## Cd4Se3Te (P3m1), +2.4% biaxial strain in the (0001) plane
bond-order (force field) results
volume: 29.9 Å³ per atom

## Sn$_{4}$SSe$_{2}$Te (C2/m, #12)
PET-OMAD-S (machine-learned potential) results
volume: 26.7 Å³ per atom